- hexagonal La2Cu2GeGa in No. 187: HSE near-Fermi-level density of states (DOS, window half-width ≈ 0.2 eV) 0.445 states/eV per atom
- hexagonal BaHfAs2 in No. 194: r²SCAN near-Fermi-level density of states (DOS, window half-width ≈ 0.2 eV) 0.142 states/eV per atom
- tetragonal Ti3C2N in No. 139, keeping the Zr3C2N lattice: r2SCAN-L near-Fermi-level density of states (DOS, window half-width ≈ 0.2 eV) 0.379 states/eV per atom
- cubic ScNbCo4 in No. 216, biaxially strained by +2% in the (110) plane: r²SCAN near-Fermi-level density of states (DOS, window half-width ≈ 0.2 eV) 1.280 states/eV per atom, E_strain 11.53 meV/atom, average in-plane stress (tensile positive) 6.966 GPa
- orthorhombic Hf2TiAlC4 in No. 47: optPBE-vdW near-Fermi-level density of states (DOS, window half-width ≈ 0.2 eV) 0.342 states/eV per atom
- hexagonal TiGe in No. 194: TM near-Fermi-level density of states (DOS, window half-width ≈ 0.2 eV) 0.502 states/eV per atom, avg. Fermi velocity v_F 3.347 10⁵ m/s
- rhombohedral Ca2Co3Au in No. 166, biaxially strained by +2% in the (10-10) plane: TM near-Fermi-level density of states (DOS, window half-width ≈ 0.2 eV) 0.680 states/eV per atom, near-E_F spin polarization -55.25 %, largest local magnetic moment (spin contribution) 1.521 Bohr magnetons
- HfTa2NbC4 in Pmm2, on the lattice of HfTa2VC4: GGA-PBEsol near-Fermi-level density of states (DOS, window half-width ≈ 0.2 eV) 0.315 states/eV per atom
- rhombohedral LaCuO3 in No. 167: LDA near-Fermi-level density of states (DOS, window half-width ≈ 0.2 eV) 0.270 states/eV per atom
- Sc3Ir2Sn3 in P-62m: GGA-PBEsol near-Fermi-level density of states (DOS, window half-width ≈ 0.2 eV) 0.352 states/eV per atom, modulus of rigidity (Hill average) 63.61 GPa, E_VRH 161.3 GPa, c11 205.2 GPa, c12 91.55 GPa, c13 69.48 GPa
- tetragonal PdAuAgIn in No. 131: OFR2 near-Fermi-level density of states (DOS, window half-width ≈ 0.2 eV) 0.359 states/eV per atom
- hexagonal Sr2LaSi6 in No. 191: HSE (remark: doubtful) near-Fermi-level density of states (DOS, window half-width ≈ 0.2 eV) 0.492 states/eV per atom
- tetragonal ordered Hf0.5Zr0.5RuSb in No. 115, -1.2% uniaxial deformation along [110]: HSE near-Fermi-level density of states (DOS, window half-width ≈ 0.2 eV) 1.012 states/eV per atom, E_strain 1.491 meV/atom, σ (uniaxial, tension positive) -1.969 GPa
- tetragonal Zr2PdBi3 in No. 115: optB88-vdW near-Fermi-level density of states (DOS, window half-width ≈ 0.2 eV) 0.617 states/eV per atom
- SnSi3 in Cmcm: SG4 near-Fermi-level density of states (DOS, window half-width ≈ 0.2 eV) 0.211 states/eV per atom
- trigonal ZrCo2P2 in No. 164, +2% uniaxial deformation along [11-20]: r²SCAN near-Fermi-level density of states (DOS, window half-width ≈ 0.2 eV) 0.808 states/eV per atom, E_strain 3.479 meV/atom, σ (uniaxial, tension positive) 4.072 GPa
- rhombohedral TiNbCuAl3 in No. 160: MN15-L near-Fermi-level density of states (DOS, window half-width ≈ 0.2 eV) 0.564 states/eV per atom
- cubic Ru7Cu in No. 225: HSE (remark: doubtful) near-Fermi-level density of states (DOS, window half-width ≈ 0.2 eV) 1.080 states/eV per atom
- tetragonal ordered ZrNiGe0.5Si0.5 in No. 99, keeping the Nb2Ni2GeSi lattice: r²SCAN near-Fermi-level density of states (DOS, window half-width ≈ 0.2 eV) 0.558 states/eV per atom, direction-averaged Drude plasma frequency 3.035 eV, ħω_p,ab 2.996 eV, Drude plasma energy ħω_p along the c axis 3.111 eV, ⟨ρλ⟩ (orientational average) 18.36 10⁻¹⁶ Ω m², product of resistivity and electron mean free path in the ab plane 18.60 10⁻¹⁶ Ω m²
- tetragonal TaMo3 in No. 123: GGA-PBEsol near-Fermi-level density of states (DOS, window half-width ≈ 0.2 eV) 0.505 states/eV per atom, avg. Fermi velocity v_F 6.757 10⁵ m/s, modulus of rigidity (Hill average) 116.4 GPa, E_VRH 304.5 GPa, c11 464.4 GPa, c12 165.6 GPa
- tetragonal IrAgCu2 in No. 123, at 2.5 GPa: HISS near-Fermi-level density of states (DOS, window half-width ≈ 0.2 eV) 0.547 states/eV per atom, avg. Fermi velocity v_F 5.475 10⁵ m/s
- cubic Ag3Ga in No. 221: MS-PBEl near-Fermi-level density of states (DOS, window half-width ≈ 0.2 eV) 0.320 states/eV per atom, avg. Fermi velocity v_F 11.20 10⁵ m/s
- tetragonal Au2Cu2SnSb in No. 107: r²SCAN near-Fermi-level density of states (DOS, window half-width ≈ 0.2 eV) 0.291 states/eV per atom
- AlLa2Y in I-4m2: GGA-PBEsol (remark: doubtful: the average over energy may be far from the value at the Fermi level itself, and can even change the other way) near-Fermi-level density of states (DOS, window half-width ≈ 0.2 eV) 1.369 states/eV per atom